Calculated properties

With r2SCAN+rVV10, we obtain for a free-standing (101) slab of polar orthorhombic (Pca21) Hf₀.₅Zr₀.₅O₂ with 8 cation layers (P along c, Hf and Zr ordered on alternate planes, adsorption of 1 × (Cl⁻ on the positive side, H⁺ on the negative side) per 37 Å²) (remark: not checked against measurements) a mean Bader charge of the cations in cation layer 1 from the face the polarization points toward of 2.59 e, a mean Bader charge of the cations in cation layer 2 from the face the polarization points toward of 2.66 e, a mean Bader charge of the cations in cation layer 3 from the face the polarization points toward of 2.67 e, a mean Bader charge of the cations in cation layer 4 from the face the polarization points toward of 2.67 e, a mean Bader charge of the cations in cation layer 5 from the face the polarization points toward of 2.67 e and a mean Bader charge of the cations in cation layer 6 from the face the polarization points toward of 2.67 e.
With r2SCAN+rVV10, we obtain for a free-standing (001) slab of polar orthorhombic (Pca21) ZrO₂ with 6 cation layers (c-axis polarization, per 27 Å² cell: 1 extra F⁻ on the positive side, 1 extra H⁺ on the negative side) (remark: not checked against measurements) a mean Bader charge of the cations in cation layer 1 from the face the polarization points toward of 2.65 e, a mean Bader charge of the cations in cation layer 2 from the face the polarization points toward of 2.68 e, a mean Bader charge of the cations in cation layer 3 from the face the polarization points toward of 2.68 e, a mean Bader charge of the cations in cation layer 4 from the face the polarization points toward of 2.68 e, a mean Bader charge of the cations in cation layer 5 from the face the polarization points toward of 2.68 e and a mean Bader charge of the cations in cation layer 6 from the face the polarization points toward of 2.63 e.